| Compound | System | Functional | C-C bond distance at the defect site [Å] | Minimum P-C bond distance at the defect site [Å] | net μ_spin [Bohr magnetons] |
|---|---|---|---|---|---|
| 4H-silicon carbide | P incorporated on the Si sublattice next to the C self-interstitial (P_Si–C_i), 4H polytype, charge state -1, C1 symmetry, close to Cs | DFT-r2SCAN | 1.452 | 1.625 | 0 |